Calculated properties

With r2SCAN+rVV10//rev-vdW-DF2, we obtain for the cleavage of adsorbed SiH2Cl2 to adsorbed SiH2Cl plus adsorbed Cl on Ru/Si-terminated CsCl-type RuSi(110) precovered to 3.1 PF3 per nm² (0.97 nm² of surface per periodic cell) (remark: the same calculation in rev-vdW-DF2 missed its lab check on clean surfaces' barriers; the barrier may be too high, as the path starts above the reactants' lowest state) a transition-state energy relative to the separately adsorbed products of 0.73 eV, an E_TS relative to the gas-phase reactant of -0.62 eV and a change in transition-state energy from the clean surface, with both energies relative to the gas of 0.25 eV. With RPBE//rev-vdW-DF2, we obtain for SiBr3Cl_ad → SiBr3_ad + Cl_ad on the (010) facet of ScSi terminated by both Sc and Si (axis lengths c < a < b) (remark: not checked against measurements) an energy of reaction with all species adsorbed separately of -1.38 eV. Calculations on Mo diffusion via vacancies in IrAl (No. 221) (substituting for Al, as a complex with a vacant Al site) with PBEsol on r2SCAN geometries (remark: not checked against measurements) yield a vacancy–solute binding energy, positive for attraction of 0.12 eV. With r2SCAN-D4/SMD//B3LYP-D4, we obtain for H2O2/F⁻ oxidation of the Si-H bond in the SiGe cluster model SiH2(GeH3)-H, in water (3 more explicit waters, c(etchant) = 1 mol/L, etchant preassembled, oxidation in multiple steps) (remark: this method missed its lab check) a ΔG‡(25 °C, largest rise from reactants or any earlier minimum) of 77.9 kJ/mol and a per-bond log10 TST rate (rate in s⁻¹) for 1 M preassociated etchant at T = 25 °C of -0.9. With HISS, we obtain for a Ge vacancy near the SiO2/Si0.75Ge0.25(001) interface (Si0.75Ge0.25 strained to Si) (4.7 Å from interface 2 on the Si0.75Ge0.25 side, at a site with 1 Ge and 3 Si nearest neighbours) (remark: one site in one model; the defect moves or rebonds away from this site; not converged with the cell's size; the same calculation in HSE06 missed its lab check) an E(-1/-2) − E_V, with E_V of Si0.75Ge0.25 of 1.15 eV. With PBEsol on r2SCAN geometries, we obtain for substitutional boron on an tantalum site in a-Ta4N (avg. over sites) (remark: not checked against measurements; a learned potential made the glass; sites were chosen for an easy hop of the host's atom) a hopping barrier to a neighbouring vacant Ta site of 1.05 eV. Calculations on SiH4/NiSi2(111) (Si termination, CH2CHCH2 precoverage 5.2 nm⁻²) (1.15 nm² of surface per periodic cell) with r2SCAN+rVV10//rev-vdW-DF2 (remark: the same calculation in rev-vdW-DF2 missed its lab check on clean surfaces; the surface itself rearranges; the layer has a lower arrangement that the search missed; the search may have missed a lower arrangement of the layer) yield an adsorption energy E_ads (negative = bound) of -0.23 eV and a ΔE_ads relative to the clean surface (positive = weaker adsorption) of -0.03 eV. Calculations on Fe on Y's site in cubic Y2O3 (Ia-3) (in its lowest form at each charge) with HSE06 (remark: the supercell may bias an open shell's anisotropy; not checked against measurements) yield a ΔE_form at ε_vol = -1.5% (hydrostatic), q = +1, E_F at VBM of -207 meV, a ΔE_form at ε_vol = +1.5% (hydrostatic), q = +1, E_F at VBM of 192 meV, a ΔE_f at -2% biaxial strain in the (001) plane, lowest-energy defect orientation, q = +1, E_F = E_VBM of -309 meV, a ΔE_f at +2% biaxial strain in the (001) plane, lowest-energy defect orientation, q = +1, E_F = E_VBM of 209 meV, a change in defect formation energy at -1% strain under uniaxial stress along [110] for charge state +1, most favorable orientation, Fermi level at the VBM of -112 meV and a change in defect formation energy at +1% strain under uniaxial stress along [110] for charge state +1, most favorable orientation, Fermi level at the VBM of 20 meV. Calculations on a vacancy–Y defect pair (Va_O–Y_Hf) in ferroelectric orthorhombic hafnia (charge +2, spin 1/2, on the O site with 3 Hf at a mean 2.10 Å, about C1 symmetry, nucleus: O with 2 Hf at 2.11 to 2.13 Å, 1 O at 2.30 Å and 1 Y at 2.34 Å, with the most spin) with HSE06 (remark: the electron may be partly the host's own) yield an isotropic hyperfine interaction with the oxygen-17 nucleus of -56.5 MHz, an A_dip(¹⁷O) (A∥ = A_iso + 2A_dip) of -91.6 MHz, a ¹⁷O NQCC of -9.64 MHz, a quadrupolar asymmetry parameter η_Q of 0.15, a spin density integrated over the atom's Voronoi cell of 0.582 electrons and a PAW-sphere s spin population of the atom of 0.011 electrons. With G0W0@ωB97X-D3(BJ)//ωB97X-D3(BJ), we obtain for gaseous V(NMe2)4 (name: tetrakis(dimethylamido)vanadium) (remark: not checked against measurements) an electron binding energy of occupied level 7, numbered downward from the highest with degenerate levels taken together of 11.3 eV, an electron binding energy of occupied level 8, numbered downward from the highest with degenerate levels taken together of 12.7 eV, an electron binding energy of occupied level 9, numbered downward from the highest with degenerate levels taken together of 13.5 eV, an electron binding energy of occupied level 10, numbered downward from the highest with degenerate levels taken together of 14.6 eV, an electron binding energy of occupied level 11, numbered downward from the highest with degenerate levels taken together of 14.9 eV and an electron binding energy of occupied level 12, numbered downward from the highest with degenerate levels taken together of 14.9 eV. With DD-PBE0 on r2SCAN geometries, we obtain for ruthenium interstitial in amorphous Y2O3 (charge state q = +3, electron chemical potential at midgap, average over the cells' most stable sites) (remark: not checked against measurements; a learned potential made the glass; the glass settled further in some cells) an incorporation energy relative to an isolated Ru atom of -3.47 eV. Calculations on Mg on Si's site next to P on Si's site in 4H-SiC (P63mc) (4H polytype, charge 0, spin 1/2, on the quasi-cubic site of Si and the quasi-cubic site of Si, about C1 symmetry, nucleus: P with 4 C at 1.74 to 1.84 Å, part of the defect, 3.79 Å from the atom with the most spin) with PBEsol on HSE06 geometries yield a spin density integrated over the atom's Voronoi cell of 0.001 electrons.